DFT results

HSE06 run on O vacancy in the interfacial region of orthorhombic HfO₂(100) on amorphous SiO₂, 0.3 Å into the orthorhombic HfO2 from interface 1, total charge 0, reaction: the O vacancy + H2 → 2 H on its cations (remark: one path at one site in one model; the bonds that change differ from those named; not checked against measurements) finished: initial-state energy on the reaction path, measured from the bare neutral site and isolated H₂ = 0.21 eV, E_TS − E(site⁰) − E(H₂, gas) = 1.64 eV, energy of the reaction-path end point relative to the neutral site and H₂ at infinite separation = -0.27 eV
r2SCAN run on intact Si-O bond near the Si₄O₅N₂/Si interface on the (001) face, 1.3 Å into the Si from interface 2, total charge 0, reaction: Si-O + H2 → Si-H + H-O (remark: one path at one site in one model; not checked against measurements) finished: initial-state energy on the reaction path, measured from the bare neutral site and isolated H₂ = 1.04 eV, E_TS − E(site⁰) − E(H₂, gas) = 2.19 eV, energy of the reaction-path end point relative to the neutral site and H₂ at infinite separation = 1.10 eV
RPBE run on normal Hf-O bond in the near-interface region of HfO₂ on GaN(0001), 1.4 Å into the amorphous HfO2 from interface 1, the Ga face, (0001), of GaN against HfO2, total charge 0, reaction: among the atoms of Hf-O + H2, a step that breaks H-H and forms O-H, Hf-H and Hf-H (remark: one path at one site in one model; not checked against measurements) finished: initial-state energy on the reaction path, measured from the bare neutral site and isolated H₂ = 1.59 eV, energy of the reaction-path end point relative to the neutral site and H₂ at infinite separation = 1.54 eV
r²SCAN+rVV10 run on an O vacancy near the interface of amorphous SiO2 on monolayer MoS2, 4.5 Å into the amorphous SiO2 from interface 1, total charge 0, reaction: Si-Si + H2 → Si-H + H-Si (remark: one path at one site in one model; may include a change elsewhere in the stack; not checked against measurements) finished: initial-state energy on the reaction path, measured from the bare neutral site and isolated H₂ = -0.11 eV, E_TS − E(site⁰) − E(H₂, gas) = 2.49 eV, energy of the reaction-path end point relative to the neutral site and H₂ at infinite separation = -0.27 eV
r²SCAN+rVV10 run on normal Al-O bond in the near-interface region of SiO₂ on the polar faces of Al₀.₂₅Ga₀.₇₅N, 0.1 Å into the amorphous SiO2 from interface 1, the metal face, (0001), of Al0.25Ga0.75N against SiO2, total charge 0, reaction: Al-O + H2 → Al-H + H-O (remark: one path at one site in one model; the reactants have a lower arrangement; not checked against measurements) finished: initial-state energy on the reaction path, measured from the bare neutral site and isolated H₂ = 0.07 eV
r2SCAN run on O-vacancy defect near the Al₂O₃–In₀.₅Ga₀.₅As(001) (cation-terminated) interface, 1.0 Å into the amorphous Al2O3 from interface 1, the upper cation-terminated (001) face of In0.5Ga0.5As against Al2O3, total charge 0, reaction: the O vacancy + H2 → 2 H on its cations (remark: one path at one site in one model; not checked against measurements) finished: initial-state energy on the reaction path, measured from the bare neutral site and isolated H₂ = 0.57 eV, E_TS − E(site⁰) − E(H₂, gas) = 0.87 eV, energy of the reaction-path end point relative to the neutral site and H₂ at infinite separation = -0.83 eV
r²SCAN+rVV10 run on a regular Si-Si bond near the interface of SiO2 on Si0.75Ge0.25(001) strained to Si, 1.5 Å into the Si0.75Ge0.25 from interface 1, total charge 0, reaction: Si-Si + H2 → Si-H + H-Si (remark: one path at one site in one model; not checked against measurements) finished: initial-state energy on the reaction path, measured from the bare neutral site and isolated H₂ = 1.15 eV, E_TS − E(site⁰) − E(H₂, gas) = 2.19 eV, energy of the reaction-path end point relative to the neutral site and H₂ at infinite separation = 0.73 eV
RPBE run on near-interface oxygen vacancy in a-Al₂O₃/a-SiO₂, 5.2 Å into the amorphous Al2O3 from interface 1, total charge 0, reaction: among the atoms of the O vacancy + H2, a step that breaks Al-O, Al-H, Al-H, Al-O, Al-H and Al-O and forms Al-O, Al-O, Al-O and Al-H (remark: one path at one site in one model; not checked against measurements) finished: initial-state energy on the reaction path, measured from the bare neutral site and isolated H₂ = -1.02 eV